Calculated properties

formula  space group  case  method  result
Rh2GeS5  P-6m2, No. 187  -  r2SCAN+rVV10  total magnetic moment per atom 0.00 μ_B/atom
CaNiScO4  P21/c, No. 14  -  r2SCAN+U  V/N 10.8 Å^3/atom
Th2OsTe  R-3m  -  r2SCAN+rVV10  bulk modulus B_0 92 GPa
CaMn3O4  I-42m, No. 121  -  r²SCAN  bulk modulus B_0 108 GPa
NbRuIn2Sn3  Fmmm, No. 69  -  r²SCAN  V/N 22.3 Å^3/atom
TaOs2  I41/amd  compare: mixture  PBEsol  volume V from the PBE functional revised for solids (PBEsol) 15.11 Å^3/atom; PBEsol formation enthalpy ΔH_f at 0 K -0.181 eV per atom
NaAl5P4Te2  I-4m2  -  HSE06  calculated band gap 0.98 eV
Pt2O3  P-1, No. 2  -  r²SCAN  V/N 12.1 Å^3/atom
CuZrSbO5  P21/c, No. 14  -  r2SCAN+rVV10  V/N 11.9 Å^3/atom
Mn2FeGa  I4/mmm, No. 139  -  r²SCAN  heat of formation -0.11 eV per atom
CaNb3O6  Immm  -  r²SCAN  crystal density 5.65 g/cm^3; ΔE vs. competing phases 12 meV atom⁻¹; cohesive energy (E_coh) 6.72 eV per atom
Cu3FeGaRh3O9  P3m1, No. 156  -  r2SCAN+U  net magnetic moment per magnetic atom with unconstrained spin directions 0.00 μB